First-principles data

DFT-r2SCAN run on ErNiSn (space group Pnma), (201) surface, no spin finished: WF = 3.67 eV
DFT-HSE06 run on BIBO (bismuth triborate) finished: magnetic moment = 0.00 Bohr magnetons per atom